| crystal | system | functional | remark | g(E_F) for cation layer 1 [per eV per cation] | g(E_F) for cation layer 2 [per eV per cation] | g(E_F) for cation layer 3 [per eV per cation] | g(E_F) for cation layer 4 [per eV per cation] | g(E_F) for cation layer 5 [per eV per cation] | g(E_F) for cation layer 6 [per eV per cation] |
|---|---|---|---|---|---|---|---|---|---|
| a shorted capacitor of wurtzite Al0.75Y0.25N (0001) between Co(0001) electrodes | 8 cation planes thick, ordered alloy with zigzag chains of the rarer cation, hcp Co strained to fit the film, abrupt single-domain model, planes counted from the interface that the polarization points away from | r²SCAN+rVV10 | not checked against measurements | 0.021 | 0.0034 | 0.00033 | 9.2e-05 | 0.00022 | 0.0011 |
| zero-bias MIM junction of FE Hf₀.₅Zr₀.₅O₂(001) (Pca2_1) with Mo(110) on both sides | 8 cation planes thick, ordered alloy, bcc Mo strained to fit the film, abrupt single-domain model, polarization counted from cubic fluorite, polarized from bottom to top, with one added O atom between cation planes 3 and 4 from the bottom, one per 79 Å², neutral cell, planes counted from the interface that the polarization points away from | r²SCAN+rVV10 | not checked against measurements | 0.098 | 0.0059 | 0.00032 | 2.7e-05 | 5.6e-05 | 0.00070 |
| polar o-phase (Pca21) Hf₀.₅Zr₀.₅O₂ (111) layer between two grounded Rh (111) contacts | 6 cation planes thick, ordered alloy, fcc Rh strained to fit the film, abrupt single-domain model, polarization counted from cubic fluorite, with 1/2 O removed and 1/2 N added for each outermost cation at its top interface, polarized away from the top interface, planes counted from the interface that the polarization points away from | r²SCAN+rVV10 | not checked against measurements | 0.064 | 0.0027 | 0.00014 | 0.00022 | 0.0043 | 0.077 |